Computed values

cubic cobalt monoaluminide in Pm-3m, No. 221, C atoms dispersed at random in the lattice interstices, 11.8 defects per 100 lattice sites, initialized ferromagnetically by DFT (PBEsol) (remark: a cell changed shape, which a film might not allow; not fully relaxed) -> DOS at E_F 0.53 states/(eV atom)
Rh in Fm-3m, randomly placed Pd atoms on Rh sites, 5.8 per 100 lattice sites by r²SCAN on PBEsol geometries -> DOS at E_F 1.2 states/(eV atom)
rhombohedral calcium disilicide in R-3m, No. 166, site-exchange disorder, long-range order parameter S = 0.75, with 1 fully ordered and 0 fully disordered by r²SCAN on PBEsol geometries (remark: the lattice partly rebuilt itself on relaxing) -> DOS at E_F 0.22 states/(eV atom), energy per atom relative to the perfect crystal 0.197 eV per atom
Pt2Si in I4/mmm, free-standing 1.43 nm thick (112) film, 7 atomic layers by RPBE on rescaled r²SCAN geometries -> DOS at E_F 0.341 states/(eV atom)
cubic Al1 Os1 in Pm-3m, No. 221, free-standing [110] nanowire (d = 0.8 nm), 16 atoms/cell, cell formula Al8Os8 by RPBE on rescaled r²SCAN geometries (remark: partly reconstructed from the ideal cut; functionals differ widely on its moments; its moments gain little, and may vanish with more k-points) -> DOS at E_F 0.594 states/(eV atom)